Computed values

crystal & case & theory & result \\
\hline
transition state for gas-phase ligand exchange between Ti(CH$_{3}$)Cl$_{3}$ and SiH$_{2}$Cl$_{2}$ to give TiHCl$_{3}$ and SiHCl$_{2}$CH$_{3}$ & singlet PES & ωB97X-D3(BJ) & imaginary frequency magnitude 133 1/cm; Ti···Si separation in the additional bonding contact between the reactants 2.62 Å; order of the additional titanium-silicon bond between the two reacting species from Mayer analysis 0.42; Ti···Cl separation in the additional bonding contact between the reactants 2.68 Å; order of the additional titanium-chlorine bond between the two reacting species from Mayer analysis 0.34; Hirshfeld fragment charge (first reactant) -0.07 e \\
gas-phase transition state for the protolysis MoOCl₃ + (CH₃)₂NNH₂ → MoO(CH₃N(CH₃)NH)Cl₂ + HCl & doublet-state reaction & ωB97X-D3(BJ) & imaginary frequency magnitude 667 1/cm; Hirshfeld fragment charge (first reactant) -0.37 e; α minus β electron population on the first reactant's atoms 0.97 \\